Simulation summary

At the PBEsol0 level, neutral O$_{i}$ in KVS$_2$O$_8$ [R-3] (36-atom cell) (remark: doubtful) shows a theoretical maximum bandgap in the neighbourhood of the Fermi energy of 1.607 eV. At the r2SCAN+SOC level, PtAu$_3$ [Pmmm] shows a volume of 16.8 A^3/atom. At the MS-PBEl level, the (100) surface of CaCu$_2$Al$_2$ [P4/nmm] (8.3 Å film) (remark: doubtful) shows a N(E) within ~0.2 eV of E$_F$ of 0.512 states/eV per atom. According to r2SCAN meta-GGA, neutral V$_{Ag}$ (next to 6 Ag, 4 Au and 2 Pt) in PtAuAg$_2$ [Pmm2] (32-atom cell) has a N(E) within ~0.4 eV of E$_F$ of 0.359 states/eV per atom. According to DFT (PBEsol), neutral V$_{Y}$ in Y$_2$HfPt$_3$Si$_4$ [P-4m2] (30-atom cell) has a N(E) within ~0.4 eV of E$_F$ of 0.409 states/eV per atom. At the r2SCANh level, CuAgCdI$_4$ [C2] shows a theoretical E$_g$ of 2.56 eV. At the MACE-MPA-0 (machine-learned potential) level, neutral Ti$_{Al}$ (next to 4 Al, 4 Nb and 4 Ti) in Ti$_2$NbRuAl$_4$ [Pmmm] (32-atom cell, from the pure elements) shows an energy of formation of 0.84 eV. According to r2SCAN meta-GGA, Li$_{Ni}$ (next to 2 Co, 2 Mn, 6 Ni and 2 Pd) in MnCoPd$_3$Ni$_3$ [P4mm] (1 in 12) has a spin polarization ratio near the Fermi energy of -54.55 %, a M$_{tot}$ per cell of 34.92 μB and a largest local magnetic moment (spin contribution) of 3.904 μB. At the DFT (PBEsol) level, Sn$_4$S$_5$ [I4/m] shows a volume of 23.7 A^3/atom. At the HSE06 hybrid DFT level, neutral V$_{Ba}$ (18-fold site) in Ba$_3$Ga$_5$ [P6$_3$/mmc] (32-atom cell) shows a N(E) within ~0.4 eV of E$_F$ of 0.323 states/eV per atom. According to r2SCAN meta-GGA, the (0001) surface of IrCo [R-3m] (8.3 Å film) has a vacuum work function of 5.40 eV. According to DFT (PBEsol), MnFePd2Ni4 [P4/mmm] (under +0.5% of biaxial strain in the (001) plane) has a N(E) within ~0.4 eV of E$_F$ of 0.811 states/eV per atom and a largest local magnetic moment (spin contribution) of 3.477 μB. According to DFT (PBEsol), a neutral U vacancy in CsUZrTe5 [Pmma] (32-atom cell, from the pure elements) has an energy of formation of 3.02 eV. At the DFT (PBEsol) level, P$_{S}$ in UOS [P4/nmm] (1 in 8) shows an a-axis length of 3.736 Å, a c-axis length of 6.613 Å, an average distance from the dopant site to its 13 nearest neighbors of 3.015 Å and a per-atom volume change ΔV/V$_0$ of -0.362 %. At the optB86b-vdW level, the (0001) surface of hcp Ca (12.8 Å film) (remark: doubtful: it includes the strain energy of another functional's geometry) shows a γ$_{surf}$ of 0.53 J m-2. According to r2SCAN+SOC, the (100) surface of LaZnAl [Pnma] (11.5 Å film) has a N(E) within ~0.2 eV of E$_F$ of 0.628 states/eV per atom. According to DFT-LDA, In$_{Zr}$ (6-fold site) in Zr$_3$AlC$_2$ MAX phase (1 in 18) has a N(E) within ~0.4 eV of E$_F$ of 0.335 states/eV per atom. At the DFT (PBEsol) level, Pb$_{Ti}$ in MgTi$_2$O$_4$ [I4$_1$/amd] (1 in 8) shows a N(E) within ~0.4 eV of E$_F$ of 0.489 states/eV per atom, a spin polarization ratio near the Fermi energy of 2.57 %, a M$_{tot}$ per cell of 0.664 μB and a largest local magnetic moment (spin contribution) of 0.126 μB. At the DFT-LDA level, the (010) surface of marcasite-type CoSe$_2$ (11.4 Å film) shows a vacuum work function of 5.36 eV. According to HSE06 hybrid DFT, the (11-20) surface of Mn$_2$AuC [R-3m] (5.8 Å film) has a N(E) within ~0.2 eV of E$_F$ of 0.281 states/eV per atom, a spin polarization ratio near the Fermi energy of 8.40 % and a largest local magnetic moment (spin contribution) of 3.475 μB. At the vdW-DF-C09 level, neutral Rh$_{Cu}$ in Rh$_2$CuSi [P4/mmm] (32-atom cell) shows a N(E) within ~0.4 eV of E$_F$ of 0.616 states/eV per atom. According to DFT (PBEsol), In substituting for Mg in BaMgGa [P4/nmm] (1 in 8) has a N(E) within ~0.4 eV of E$_F$ of 0.681 states/eV per atom. According to HSE06 hybrid DFT, Pd$_{20}$AgAu$_3$ [I4/mmm] (remark: doubtful: it includes the strain energy of another functional's geometry) has a ΔH$_{mix}$ relative to Pd$_5$Au (P4/mmm) and Pd$_5$Ag (P4/mmm) of -2.585 meV/atom. At the r2SCAN meta-GGA level, neutral In$_{i}$ in ordered In$_{0.75}$Ga$_{0.25}$P [I-42m] (32-atom cell) shows a displacement d$_{max}$ of the most displaced host atom of 2.264 Å.